DFT results

According to DFT-PBEsol, CuAu-ordered copper indium sulfide [P-4m2, #115] has a bulk modulus B0 of 76 GPa. Experimentally, CuInS2 (chalcopyrite, I-42d) has a bulk modulus of 71.1 GPa. At the DFT-PBEsol level, Fr2Tl2I3Br [Pm, #6] (uniaxially strained by -1% along [001]) shows a lowest zone-center optical phonon frequency (negative if imaginary) of 11.48 cm-1. According to DFT-PBEsol, Ag2Cu3In [P-62m, #189] has a V/N of 14.8 Å³/atom. At the HISS level, MgRhCu2 [P4/mmm, #123] shows an average DOS within approximately ±0.2 eV of the Fermi level of 0.283 states/eV per atom and an avg. Fermi velocity vF of 7.114 10⁵ m/s.